tetragonal Ga4InP5 [I-4m2, #119], using the InGa4As5 cell parameters by PET-OMat-S+D3(BJ) (machine-learned potential) (remark: without LO-TO splitting) -> highest optical phonon frequency at Γ 332 cm^-1
Heusler InCu2Sc, -2% equibiaxial strain in (001) by HSE06 (remark: without LO-TO splitting) -> highest optical phonon frequency at Γ 244 cm^-1
trigonal PtTe2 [P-3m1, #164] by HISS (remark: without LO-TO splitting) -> highest optical phonon frequency at Γ 186 cm^-1
tetragonal Zn2CdSTe2 [I-4m2, #119], -3% [001] uniaxial strain by HSE06 (remark: without LO-TO splitting) -> highest optical phonon frequency at Γ 252 cm^-1